Computed values

We ran r2SCAN on Rb2K2CdBi2 [R-3m] and found that its ρ is 3.743 g cm⁻³, its average nearest-neighbor distance ⟨dNN⟩ is 3.285 angstrom, its a is 6.308 angstrom, its unit cell dimension c is 30.11 angstrom and its average distance from the Bi site to its first coordination shell is 2.743 angstrom.
When Y2Sc2CSn2 [I4/mmm] is calculated with r2SCAN, the ρ is 5.321 g cm⁻³, the average nearest-neighbor distance ⟨dNN⟩ is 2.574 angstrom, the a is 4.530 angstrom, the unit cell dimension c is 15.73 angstrom and the Sn-site bond length averaged over the 9 nearest neighbours is 3.175 angstrom.
When rhombohedral SnGeBi2Se5 [R3m, no. 160] is calculated with r²SCAN+rVV10, the ρ is 6.651 g cm⁻³, the average nearest-neighbor distance ⟨dNN⟩ is 2.805 angstrom, the a is 4.071 angstrom, the unit cell dimension c is 52.42 angstrom and the average distance from the Se site to its first coordination shell is 2.984 angstrom.
When tetragonal CdBiO2I [I4mm, no. 107] is calculated with HSE06, the ρ is 7.641 g cm⁻³, the average nearest-neighbor distance ⟨dNN⟩ is 2.476 angstrom, the a is 3.957 angstrom, the unit cell dimension c is 13.34 angstrom and the Cd-site bond length averaged over the 4 nearest neighbours is 2.281 angstrom.
When rhombohedral W4C3 [R3m, no. 160] is calculated with PBEsol, the ρ is 16.52 g cm⁻³, the average nearest-neighbor distance ⟨dNN⟩ is 2.141 angstrom, the a is 2.982 angstrom, the unit cell dimension c is 30.21 angstrom and the average distance from the W site to its first coordination shell is 2.154 angstrom.
When cubic Au7Ga [Fm-3m, no. 225] is calculated with r2SCAN, the ρ is 17.30 g cm⁻³, the average nearest-neighbor distance ⟨dNN⟩ is 2.907 angstrom, the a is 8.223 angstrom and the Au-site bond length averaged over the 12 nearest neighbours is 2.907 angstrom.
We ran r²SCAN+rVV10 on trigonal ZrSn2S2Se4 [P3m1, no. 156] and found that its ρ is 5.246 g cm⁻³, its average nearest-neighbor distance ⟨dNN⟩ is 2.660 angstrom, its a is 3.760 angstrom, its unit cell dimension c is 18.32 angstrom and its Zr-site bond length averaged over the 6 nearest neighbours is 2.686 angstrom.
When FrNiH [Cmcm] is calculated with r2SCAN, the ρ is 6.413 g cm⁻³, the average nearest-neighbor distance ⟨dNN⟩ is 2.127 angstrom, the a is 6.260 angstrom, the unit-cell parameter b is 9.884 angstrom, the unit cell dimension c is 4.733 angstrom and the Ni-site bond length averaged over the 2 nearest neighbours is 1.590 angstrom.
We ran r²SCAN+D3(BJ) on rhombohedral In3GaTe4 [R3m, no. 160] and found that its ρ is 5.557 g cm⁻³, its average nearest-neighbor distance ⟨dNN⟩ is 2.748 angstrom, its a is 4.253 angstrom, its unit cell dimension c is 52.91 angstrom and its Te-site bond length averaged over the 3 nearest neighbours is 2.804 angstrom.
When tetragonal VP [I41md, no. 109] is calculated with r2SCAN, the ρ is 5.163 g cm⁻³, the average nearest-neighbor distance ⟨dNN⟩ is 2.376 angstrom, the a is 3.156 angstrom, the unit cell dimension c is 10.58 angstrom and the minimum distance from V to any other atom is 2.376 angstrom. Experimentally, VP (P63/mmc) has a density of 5 g/cm³ (specific gravity).
When tetragonal CaGeO [P4/nmm, no. 129] is calculated with r2SCAN, the ρ is 4.267 g cm⁻³, the average nearest-neighbor distance ⟨dNN⟩ is 2.449 angstrom, the a is 3.349 angstrom, the unit cell dimension c is 8.930 angstrom and the average distance from the O site to its first coordination shell is 2.335 angstrom.
When trigonal AlGaSi2O6 [P31m, no. 157] is calculated with r2SCAN, the ρ is 3.640 g cm⁻³, the average nearest-neighbor distance ⟨dNN⟩ is 1.792 angstrom, the a is 4.632 angstrom, the unit cell dimension c is 6.111 angstrom, the Ga–neighbour distance averaged over the 3 closest atoms is 1.949 angstrom and the Al–neighbour distance averaged over the 3 closest atoms is 1.806 angstrom.